Simulation summary

[r²SCAN] Gd2O11Os2 (#139): magnetic moment per atom = 0.00 μB per atom
[HSE06] Dy2O6Sr3 (#167) (remark: 4f moments left out): magnetic moment per atom = 0.00 μB per atom